Relaxed structures from a DFT study of interstitial O near the interface of amorphous HfO2 on amorphous InGa3Zn2O8

They can include metastable forms and reference structures, such as a clean host or a free molecule. Learned potentials proposed many of the starting structures, and made any amorphous part.

A periodic cell (Ga30Hf40In10O161Zn20, charge -2), relaxed in HSE06:
261
Lattice="11 0 0 0 11 0 0 0 25.96" pbc="T T T"
O 6.234 8.555 0.011
Ga 0.821 4.878 0.102
O 0.677 1.357 0.393
Ga 1.757 9.411 0.545
O 4.299 0.009 0.688
O 4.504 6.072 0.691
O 10.245 5.864 0.889
O 0.388 8.167 0.879
O 3.384 8.544 0.897
In 9.766 2.437 1.048
O 4.1 3.637 0.983
Zn 4.662 1.837 1.24
O 7.739 10.011 1.313
O 1.793 5.539 1.573
O 7.137 5.748 1.631
Zn 7.336 0.866 1.659
Zn 6.996 7.88 1.703
In 9.778 9.77 1.827
Zn 5.618 4.478 1.966
O 1.025 10.363 1.992
O 6.348 2.462 2.14
Ga 4.454 9.754 2.107
Ga 1.345 1.259 2.202
Ga 0.485 6.749 2.221
O 8.901 7.729 2.323
O 0.602 3.018 2.357
In 3.441 6.779 2.393
O 9.436 0.848 2.453
O 3.068 1.787 2.506
O 8.927 3.711 2.517
Zn 2.77 3.784 2.514
Ga 8.855 5.59 2.484
O 5.211 8.048 2.844
O 5.694 10.967 3.046
O 1.685 7.793 3.143
O 4.278 4.998 3.399
O 10.57 5.769 3.504
Zn 7.557 2.898 3.589
O 3.325 9.988 3.575
Ga 1.476 9.585 3.749
Ga 0.211 4.057 3.837
Zn 3.989 0.814 3.907
O 10.23 9.569 3.975
O 1.112 0.66 4.169
O 8.162 5.983 4.278
In 10.051 0.752 4.493
O 1.937 4.253 4.494
In 8.977 7.905 4.467
Ga 6.725 10.577 4.469
Ga 5.364 7.823 4.694
O 7.04 8.816 4.736
O 3.459 6.93 4.919
O 8.016 0.875 4.962
O 10.275 2.949 5.008
O 6.62 3.502 5.122
Ga 3.454 5.073 5.109
O 3.681 1.808 5.468
Ga 7.181 5.16 5.54
O 1.533 9.238 5.615
O 5.879 6.411 5.729
O 5.872 0.167 6.004
In 1.836 1.178 6.071
Zn 5.038 2.903 6.175
Ga 2.736 8.028 6.168
O 9.666 7.865 6.444
O 4.547 8.669 6.392
O 10.746 0.282 6.6
Zn 10.941 9.284 6.7
Ga 7.407 1.067 6.752
Ga 10.428 3.385 6.769
O 4.046 4.526 6.82
Ga 4.708 10.361 7.131
O 1 2.601 7.342
O 10.526 5.12 7.296
O 7.924 5.163 7.267
Zn 5.639 7.231 7.41
O 2.976 10.915 7.42
O 6.296 2.291 7.582
O 9.063 2.321 7.556
Ga 9.103 6.575 7.611
O 2.036 7.4 7.749
O 8.253 10.758 7.836
Ga 9.86 0.656 8.202
Zn 0.916 5.867 8.277
O 7.375 7.62 8.26
In 7.671 3.582 8.66
Ga 4.204 4.65 8.745
O 0.397 9.742 8.685
O 5.726 10.363 8.654
O 4.536 6.628 8.898
Ga 7.422 9.39 8.874
Ga 2.174 10.273 8.936
Zn 1.774 2.63 9.02
Zn 5.451 1.525 9.193
O 3.759 2.864 9.159
O 10.178 6.862 9.209
Ga 2.842 7.349 9.475
O 6.007 4.61 9.559
O 2.359 5.431 9.609
O 3.43 9.134 9.655
O 1.943 0.745 9.973
O 9.883 0.975 10.031
Ga 10.71 8.641 10.021
O 7.169 2.035 10.089
O 8.943 9.283 10.142
In 6.313 6.619 10.188
O 8.866 4.131 10.432
O 6.425 8.811 10.502
O 1.313 7.78 10.623
Ga 9.547 5.838 10.678
Ga 4.868 9.881 10.674
O 4.816 0.705 10.797
O 1.123 3.116 10.761
Ga 8.296 0.924 11.021
Zn 0.465 0.42 11.119
In 3.285 1.979 11.216
O 8.135 6.818 11.177
Ga 1.837 4.772 11.411
Zn 7.23 3.464 11.54
O 3.53 3.995 11.716
O 10.975 5.304 11.686
Ga 7.955 8.777 11.689
O 5.076 6.661 11.869
O 0.095 9.581 11.867
In 10.267 3.141 12.035
O 7.697 10.663 12.209
O 4.561 9.386 12.402
O 8.343 2.093 12.499
Ga 4.716 5.048 12.543
Ga 1.134 8.013 12.505
O 10.952 1.274 12.787
O 2.12 6.297 12.834
O 2.77 0.917 12.917
O 6.24 4.132 12.954
Zn 5.703 8.044 13.191
O 1.268 3.692 13.32
O 10.596 7.378 13.41
O 7.614 8.208 13.374
Zn 10.398 10.407 13.471
Zn 3.45 10.208 13.621
O 9.707 4.205 13.802
Hf 0.274 5.501 13.876
Hf 7.406 0.774 14.089
Hf 1.508 1.897 14.102
O 2.114 8.603 14.053
O 4.344 5.237 14.396
Zn 8.917 7.386 14.544
O 5.712 2.023 14.685
Hf 3.195 6.915 14.724
O 8.946 10.669 14.717
Hf 5.824 4.02 15.033
O 4.938 7.92 14.971
O 0.595 10.884 15.054
O 8.429 2.108 15.33
O 6.133 10.599 15.253
O 1.692 5.658 15.375
O 2.955 2.378 15.486
O 3.333 10.544 15.522
O 7.424 5.015 15.587
O 10.125 5.911 15.621
O 0.25 2.332 15.672
Hf 9.251 4.008 15.832
Hf 9.937 0.859 16.09
Hf 4.599 0.99 16.091
O 7.965 7.857 16.164
Hf 1.59 9.479 16.172
Hf 6.172 8.839 16.441
O 2.725 7.687 16.608
O 0.016 8.112 16.684
O 5.437 3.965 17.004
Hf 1.838 3.03 17.135
O 0.022 4.148 17.11
Hf 0.723 6.221 17.097
O 10.153 10.385 17.455
O 5.952 1.197 17.551
O 5.51 7.147 17.564
O 8.534 4.29 17.709
Hf 9.154 8.503 17.732
O 9.547 1.848 17.848
Hf 6.93 5.59 17.788
O 3.521 1.936 17.862
O 4.956 9.66 17.915
O 7.512 9.706 17.861
O 2.143 10.153 17.878
O 2.228 4.86 18.009
O 1.077 1.776 18.479
Hf 3.732 8.026 18.469
O 8.278 6.86 18.681
Hf 5.311 2.832 18.78
Hf 10.108 3.663 18.939
O 10.789 5.801 18.923
O 1.699 7.534 18.98
Hf 10.114 0.418 19.217
Hf 6.438 10.967 19.198
Hf 2.725 0.535 19.3
O 6.327 4.62 19.387
O 10.167 8.493 19.518
O 6.961 2.057 19.713
O 3.852 6.406 19.727
O 4.666 0.936 19.884
Hf 1.781 5.648 19.934
O 3.276 9.44 20.065
O 8.403 10.813 20.069
O 0.819 10.846 20.193
O 0.794 3.891 20.278
O 8.949 4.558 20.318
O 9.965 2.068 20.383
O 4.366 3.508 20.497
Hf 9.47 6.563 20.469
Hf 0.993 8.811 20.514
O 6.157 9.825 20.92
O 2.457 1.684 21.069
Hf 7.45 3.411 21.15
O 0.414 6.849 21.253
O 8.057 7.767 21.3
Hf 4.629 5.383 21.417
Hf 0.621 2.245 21.488
O 2.58 5.612 21.788
Hf 8.118 9.704 21.798
Hf 4.371 9.169 21.873
O 10.295 9.503 21.926
O 6.592 5.037 21.993
O 5.243 7.29 22.047
Hf 4.224 2.144 22.108
O 2.279 8.495 22.129
O 6.239 2.19 22.389
O 4.23 0.077 22.526
O 9.117 5.859 22.512
O 8.665 2.924 22.726
O 0.487 3.457 23.038
O 4.174 4.035 22.991
Hf 7.227 6.793 22.975
Hf 1.63 6.835 23.122
O 0.476 0.952 23.188
O 7.161 8.831 23.45
O 8.699 10.838 23.452
Hf 9.731 4.357 23.709
Hf 10.686 10.192 23.739
O 0.351 8.263 24.001
O 4.228 9.051 23.974
O 3.199 1.773 24.075
Hf 7.21 2.25 24.28
O 0.235 5.843 24.441
O 3.089 6.462 24.398
O 5.802 6.07 24.459
Hf 3.965 10.946 24.595
O 6.091 0.387 24.658
Hf 1.282 2.204 24.666
O 8.36 6.82 24.788
O 8.221 3.975 24.959
O 1.904 10.365 24.96
O 5.735 3.223 25.056
Hf 4.172 4.503 25.059
Hf 7.516 10.044 25.147
O 2.195 3.945 25.217
Hf 4.635 7.558 25.288
Hf 10.143 7.393 25.373
O 10.68 3.485 25.454
O 9.598 9.473 25.458
Zn 7.235 5.417 25.709
O 8.279 1.305 25.82

A periodic cell (Ga30Hf40In10O161Zn20, charge -2), relaxed in HSE06:
261
Lattice="11 0 0 0 11 0 0 0 25.96" pbc="T T T"
O 8.264 1.466 0.017
O 6.09 8.365 0.013
Ga 0.906 4.881 0.105
O 0.599 1.343 0.444
Ga 1.828 9.234 0.408
O 4.435 0.036 0.69
O 4.435 5.723 0.727
O 10.319 5.894 0.884
Zn 4.846 1.911 0.986
O 0.161 8.333 1.013
In 9.821 2.456 1.132
O 3.541 8.552 1.094
O 7.7 9.899 1.268
O 1.805 5.524 1.646
Zn 7.351 0.801 1.679
O 7.16 5.763 1.68
Zn 6.968 7.873 1.715
In 9.738 9.732 1.853
Zn 5.633 4.581 2.037
O 1.305 10.357 1.95
Ga 1.477 1.238 2.123
Ga 4.569 9.791 2.108
O 3.199 2.038 2.192
O 6.206 2.663 2.191
Ga 0.49 6.798 2.223
O 0.633 2.984 2.44
O 8.844 7.692 2.412
O 9.366 0.819 2.467
Ga 8.866 5.661 2.544
In 3.478 6.769 2.456
O 8.992 3.758 2.6
Zn 2.572 3.849 2.685
O 5.272 8.013 2.931
O 5.881 0.064 2.992
O 1.743 7.824 3.121
O 4.188 4.9 3.389
O 10.588 5.821 3.524
Zn 7.554 2.944 3.581
O 3.53 10.156 3.618
Zn 4.142 1.057 3.688
Ga 1.707 9.648 3.672
Ga 0.1 4.072 3.86
O 10.154 9.612 3.991
O 1.193 0.697 4.098
O 8.196 5.984 4.363
In 10.097 0.742 4.479
In 8.963 7.935 4.524
Ga 6.767 10.627 4.509
O 1.838 4.276 4.591
Ga 5.425 7.842 4.757
O 7.051 8.871 4.841
O 3.466 6.877 4.928
O 8.056 0.911 4.994
O 10.25 2.93 5.038
O 6.653 3.512 5.147
Ga 3.411 5.028 5.163
O 3.699 1.985 5.27
O 1.602 9.26 5.539
Ga 7.205 5.159 5.604
O 5.888 6.401 5.769
O 5.857 0.252 5.995
In 1.919 1.259 5.987
Ga 2.741 8.008 6.144
Zn 5.078 2.899 6.181
O 4.55 8.667 6.393
O 9.715 7.874 6.472
O 10.798 0.303 6.57
Zn 10.989 9.314 6.609
Ga 7.454 1.105 6.771
Ga 10.453 3.367 6.793
O 4.051 4.508 6.848
Ga 4.731 10.37 7.105
O 1.058 2.616 7.316
O 10.535 5.108 7.313
O 7.941 5.172 7.324
Zn 5.643 7.237 7.441
O 3.014 10.998 7.371
O 6.321 2.311 7.603
O 9.095 2.308 7.594
Ga 9.13 6.585 7.63
O 2.029 7.41 7.728
O 8.281 10.757 7.825
Ga 9.911 0.612 8.2
Zn 0.929 5.865 8.274
O 7.39 7.63 8.26
O 5.748 10.371 8.628
In 7.698 3.583 8.699
O 0.397 9.78 8.655
Ga 4.212 4.653 8.769
O 4.535 6.638 8.912
Ga 7.437 9.401 8.865
Ga 2.182 10.324 8.875
Zn 1.778 2.634 9.02
Zn 5.472 1.526 9.198
O 3.77 2.865 9.172
O 10.198 6.869 9.225
Ga 2.841 7.375 9.457
O 6.013 4.619 9.573
O 2.362 5.447 9.608
O 3.434 9.166 9.579
O 1.95 0.757 9.961
O 9.908 0.966 10.034
Ga 10.724 8.667 10.005
O 7.182 2.036 10.114
O 8.951 9.292 10.132
In 6.329 6.625 10.19
O 8.873 4.138 10.462
O 6.429 8.824 10.494
O 1.332 7.809 10.613
Ga 4.859 9.879 10.648
Ga 9.558 5.847 10.692
O 4.823 0.7 10.788
O 1.131 3.128 10.763
Ga 8.325 0.925 11.027
Zn 0.489 0.421 11.133
In 3.299 1.986 11.211
O 8.146 6.833 11.18
Ga 1.84 4.79 11.408
Zn 7.25 3.462 11.575
O 3.526 4.004 11.717
O 10.979 5.303 11.701
Ga 7.96 8.791 11.684
O 5.086 6.66 11.861
O 0.086 9.582 11.863
In 10.292 3.135 12.058
O 7.724 10.669 12.219
O 4.514 9.359 12.362
O 8.368 2.091 12.514
Ga 4.723 5.051 12.533
Ga 1.124 8.016 12.5
O 10.98 1.272 12.806
O 2.106 6.299 12.832
O 2.792 0.924 12.909
O 6.229 4.121 12.969
Zn 5.689 8.052 13.172
O 1.258 3.683 13.351
O 10.586 7.377 13.406
O 7.597 8.222 13.366
Zn 10.379 10.413 13.471
Zn 3.455 10.204 13.61
O 9.703 4.194 13.823
Hf 0.259 5.499 13.891
O 2.102 8.601 14.049
Hf 7.425 0.791 14.106
Hf 1.552 1.895 14.124
O 4.311 5.242 14.377
Zn 8.912 7.418 14.533
O 5.738 2.024 14.706
Hf 3.175 6.915 14.718
O 8.939 10.674 14.748
O 4.915 7.931 14.948
Hf 5.76 4.016 15.046
O 0.555 10.825 15.047
O 6.126 10.606 15.242
O 8.472 2.119 15.354
O 1.666 5.664 15.384
O 3.024 2.427 15.476
O 3.299 10.573 15.497
O 7.356 5.039 15.588
O 10.086 5.93 15.624
O 0.38 2.22 15.763
Hf 9.157 4.068 15.839
Hf 9.95 0.85 16.132
Hf 4.594 0.983 16.102
O 7.948 7.856 16.15
Hf 1.569 9.456 16.151
Hf 6.163 8.845 16.413
O 2.711 7.686 16.596
O -0.001 8.104 16.692
O 5.399 3.967 17.01
O 10.961 4.123 17.084
Hf 0.688 6.197 17.117
Hf 1.841 3.018 17.151
O 5.488 7.19 17.546
O 10.12 10.376 17.5
O 5.957 1.224 17.571
O 8.452 4.264 17.733
Hf 9.135 8.484 17.732
O 3.512 1.877 17.847
Hf 6.869 5.63 17.813
O 9.538 1.816 17.904
O 4.931 9.72 17.872
O 7.484 9.686 17.851
O 2.142 10.129 17.858
O 2.169 4.846 18.023
Hf 3.682 8.069 18.449
O 1.088 1.824 18.549
O 8.248 6.848 18.683
Hf 5.281 2.864 18.787
Hf 10.077 3.638 18.938
O 10.745 5.769 18.931
O 1.649 7.526 18.975
Hf 6.371 10.939 19.154
Hf 10.035 0.374 19.286
Hf 2.671 0.513 19.293
O 6.095 4.767 19.4
O 10.128 8.453 19.517
O 3.819 6.44 19.647
O 6.905 2.127 19.779
O 4.63 0.941 19.94
Hf 1.75 5.648 19.981
O 3.25 9.421 20.055
O 0.788 10.793 20.142
O 8.279 10.817 20.054
O 8.892 4.526 20.306
O 9.912 2.048 20.442
O 4.172 3.454 20.381
O 0.729 3.898 20.351
Hf 9.46 6.517 20.494
Hf 0.963 8.774 20.508
O 6.078 9.73 20.833
O 2.387 1.574 21.123
Hf 4.679 5.339 21.215
Hf 7.569 3.287 21.285
O 0.396 6.857 21.282
O 8.034 7.677 21.316
Hf 0.594 2.253 21.539
Hf 7.981 9.629 21.742
O 2.631 5.68 21.752
O 10.125 9.616 21.793
Hf 4.355 9.063 21.884
Hf 4.249 1.996 21.964
O 6.604 4.921 21.961
O 5.266 7.192 21.98
O 2.274 8.536 22.142
O 6.264 2.14 22.493
O 9.096 5.742 22.549
O 4.288 10.986 22.517
O 4.263 3.905 22.812
O 8.762 2.781 22.854
Hf 7.171 6.67 22.996
O 0.572 3.403 23.14
O 0.405 0.913 23.244
Hf 1.708 6.94 23.276
O 7.05 8.716 23.384
O 8.495 10.805 23.411
Hf 10.439 10.207 23.638
Hf 9.761 4.313 23.792
O 0.104 8.288 23.797
O 3.264 1.766 24.003
O 4.302 8.97 23.995
O 3.36 6.089 24.09
Hf 7.211 2.168 24.39
O 0.291 5.813 24.441
O 5.802 5.937 24.482
Hf 4.011 10.902 24.586
O 6.16 0.314 24.719
Hf 1.343 2.067 24.709
Hf 4.196 4.377 24.714
O 8.38 6.861 24.815
O 8.087 4.011 24.901
Hf 7.378 9.769 25.121
O 2.057 10.569 25.071
O 2.163 7.74 25.221
O 5.551 2.975 25.386
Hf 4.309 7.422 25.358
Hf 10.178 7.423 25.35
O 9.475 9.457 25.376
O 10.721 3.497 25.511
O 2.356 3.786 25.467
Zn 7.233 5.505 25.758

A periodic cell (Ga30Hf40In10O161Zn20, charge +2), relaxed in HSE06:
261
Lattice="11 0 0 0 11 0 0 0 25.96" pbc="T T T"
Ga 0.943 4.908 0.139
O 6.209 8.454 0.116
O 0.466 1.366 0.435
Ga 1.84 9.388 0.589
O 4.349 10.934 0.605
Zn 4.854 1.863 0.823
In 9.543 2.503 0.918
O 4.432 4.709 0.873
O 0.365 8.258 0.908
O 3.444 8.412 0.907
O 10.456 5.883 0.974
O 4.957 5.936 1.253
O 7.877 9.924 1.381
O 2.029 5.718 1.564
O 6.301 5.684 1.674
In 9.941 9.991 1.704
Zn 7.317 0.81 1.793
Zn 7.075 8.118 1.828
O 3.19 1.997 2.014
O 1.124 10.467 1.97
Ga 1.397 1.397 2.12
Ga 4.489 9.744 2.054
O 6.161 2.345 2.184
Zn 2.803 3.907 2.167
Ga 0.654 6.847 2.211
O 8.719 3.888 2.335
O 8.825 7.454 2.305
O 0.821 3.213 2.417
O 9.368 1.043 2.509
Ga 9.186 5.626 2.644
In 3.461 6.799 2.905
Zn 5.747 3.999 2.991
O 5.189 8.079 2.991
O 5.837 10.882 2.95
O 1.763 7.985 3.126
Zn 4.203 1.09 3.521
O 3.4 10.251 3.455
O 4.004 4.753 3.554
O 10.861 5.785 3.57
O 10.248 9.607 3.798
Ga 1.614 9.775 3.761
Zn 8.241 2.866 3.947
Ga 0.379 4.043 3.993
O 1.192 0.838 4.105
O 8.379 5.977 4.367
In 10.129 0.658 4.542
In 9.122 7.95 4.465
Ga 6.803 10.723 4.458
O 7.251 8.964 4.684
O 6.64 3.692 4.799
Ga 5.637 8.07 4.788
O 10.078 3.044 4.935
O 8.062 1.021 4.966
O 3.101 6.631 5.036
O 3.886 2.063 5.113
O 1.712 3.877 5.228
Ga 3.28 4.824 5.336
Ga 7.227 5.259 5.542
O 5.881 6.488 5.617
O 1.575 9.271 5.563
In 2.063 1.603 5.912
O 5.912 0.198 5.972
Zn 5.216 2.935 6.128
Ga 2.675 7.972 6.152
O 4.518 8.673 6.25
O 9.746 7.859 6.429
O 10.641 0.207 6.507
Zn 0.019 9.282 6.737
Ga 7.476 1.049 6.831
Ga 10.405 3.372 6.78
O 4.199 4.484 6.895
Ga 4.696 10.374 7.062
O 3.015 0.105 7.289
O 10.494 5.092 7.33
O 7.885 5.18 7.256
O 0.862 2.4 7.407
Zn 5.61 7.128 7.402
O 6.35 2.33 7.532
O 9.045 2.301 7.539
Ga 9.089 6.612 7.62
O 1.961 7.454 7.748
O 8.291 10.739 7.852
Ga 9.94 0.622 8.195
O 7.366 7.635 8.176
Zn 0.862 5.893 8.33
O 5.736 10.395 8.556
In 7.69 3.604 8.694
O 0.39 9.861 8.664
Ga 4.189 4.642 8.838
Ga 2.197 10.411 8.818
O 4.511 6.653 8.891
Ga 7.408 9.389 8.85
Zn 1.728 2.634 9.05
O 3.732 2.845 9.145
Zn 5.456 1.52 9.155
O 10.171 6.899 9.2
Ga 2.813 7.407 9.45
O 3.426 9.206 9.496
O 5.997 4.628 9.582
O 2.351 5.458 9.599
O 1.962 0.778 9.98
O 9.898 1.001 10.023
Ga 10.718 8.723 10.024
O 7.158 2.048 10.068
O 8.93 9.3 10.12
In 6.287 6.638 10.209
O 8.841 4.171 10.436
O 6.395 8.836 10.455
O 1.317 7.837 10.601
Ga 4.818 9.879 10.641
Ga 9.53 5.88 10.682
O 4.838 0.695 10.762
O 1.079 3.157 10.764
Ga 8.299 0.938 10.994
Zn 0.48 0.464 11.132
In 3.331 1.986 11.207
O 8.113 6.862 11.16
Ga 1.819 4.797 11.421
Zn 7.219 3.474 11.556
O 3.529 4.018 11.664
O 10.948 5.34 11.694
Ga 7.929 8.816 11.67
O 0.085 9.614 11.849
O 5.053 6.668 11.872
In 10.259 3.155 12.033
O 7.691 10.691 12.194
O 4.451 9.344 12.341
O 8.353 2.108 12.481
Ga 4.705 5.05 12.533
Ga 1.12 8.042 12.495
O 10.987 1.304 12.82
O 2.092 6.329 12.822
O 2.818 0.967 12.93
O 6.217 4.125 12.978
Zn 5.658 8.073 13.172
O 1.282 3.746 13.321
O 10.574 7.419 13.41
O 7.563 8.253 13.354
Zn 10.381 10.431 13.462
Zn 3.429 10.221 13.606
O 9.709 4.198 13.821
Hf 0.238 5.534 13.873
Hf 7.418 0.804 14.081
Hf 1.557 1.968 14.088
O 2.089 8.615 14.064
O 4.291 5.235 14.377
Zn 8.902 7.483 14.507
O 5.737 2.033 14.712
Hf 3.171 6.918 14.701
O 8.923 10.684 14.726
Hf 5.747 4.022 15.039
O 4.909 7.941 14.963
O 0.521 10.792 15.067
O 8.476 2.133 15.334
O 6.119 10.613 15.254
O 1.657 5.673 15.367
O 3.03 2.447 15.487
O 3.297 10.57 15.512
O 7.336 5.052 15.615
O 10.082 5.944 15.627
O 0.402 2.202 15.753
Hf 9.146 4.083 15.815
Hf 9.942 0.848 16.105
Hf 4.59 0.979 16.081
O 7.961 7.893 16.149
Hf 1.569 9.452 16.133
Hf 6.167 8.85 16.406
O 2.7 7.665 16.597
O 10.998 8.108 16.722
O 5.422 3.972 17.044
Hf 1.831 2.993 17.137
O 10.964 4.117 17.072
Hf 0.683 6.201 17.079
O 5.494 7.167 17.541
O 10.089 10.382 17.508
O 5.926 1.179 17.595
O 8.458 4.274 17.739
Hf 9.135 8.489 17.734
Hf 6.862 5.608 17.807
O 9.53 1.836 17.888
O 3.491 1.861 17.862
O 4.946 9.682 17.928
O 7.482 9.686 17.894
O 2.151 10.079 17.885
O 2.182 4.825 18.021
Hf 3.695 8.063 18.407
O 1.052 1.784 18.556
O 8.248 6.843 18.689
Hf 5.274 2.826 18.759
Hf 10.069 3.65 18.906
O 10.773 5.756 18.936
O 1.67 7.491 18.994
Hf 6.391 10.914 19.182
Hf 10.043 0.414 19.254
Hf 2.632 0.5 19.277
O 6.143 4.722 19.471
O 10.137 8.416 19.554
O 3.868 6.461 19.68
O 6.907 2.075 19.753
Hf 1.789 5.603 19.921
O 4.602 0.924 19.972
O 3.242 9.391 20.08
O 8.338 10.777 20.122
O 0.751 10.763 20.162
O 4.153 3.453 20.349
O 8.889 4.537 20.305
O 0.737 3.896 20.355
Hf 9.462 6.521 20.447
O 9.863 2.075 20.464
Hf 0.978 8.753 20.482
O 6.114 9.732 20.941
O 2.332 1.584 21.12
Hf 4.756 5.317 21.145
Hf 7.565 3.289 21.211
O 0.418 6.796 21.295
O 8.005 7.664 21.343
Hf 0.545 2.292 21.537
O 2.676 5.621 21.762
Hf 4.345 9.039 21.818
Hf 8.056 9.621 21.807
Hf 4.207 1.968 21.875
O 10.199 9.45 21.941
O 6.622 4.906 22.04
O 5.277 7.162 22.101
O 2.265 8.456 22.163
O 6.227 2.095 22.41
O 9.136 5.775 22.535
O 4.162 10.946 22.491
O 4.231 3.911 22.767
O 8.648 2.881 22.9
Hf 7.244 6.661 22.976
Hf 1.633 6.781 23.066
O 0.442 3.454 23.163
O 0.39 0.927 23.257
O 8.595 10.809 23.47
O 7.262 8.65 23.579
Hf 10.605 10.142 23.709
Hf 9.654 4.372 23.879
O 3.131 1.75 24.033
O 0.336 8.22 24.012
O 4.261 8.936 23.994
Hf 7.135 2.064 24.273
O 0.311 5.817 24.496
O 3.101 6.304 24.504
Hf 3.904 10.912 24.521
O 6.056 0.253 24.584
Hf 4.135 4.354 24.633
O 5.708 5.886 24.648
Hf 1.216 2.152 24.697
O 8.454 6.397 24.877
O 1.934 10.356 25.013
O 5.477 2.888 25.18
O 8.14 3.715 25.203
Hf 7.49 9.963 25.18
Hf 4.582 7.539 25.282
Hf 10.162 7.349 25.399
O 9.558 9.399 25.431
O 10.714 3.556 25.546
O 2.328 3.784 25.489
O 8.153 1.123 25.87
Zn 7.151 5.2 25.86
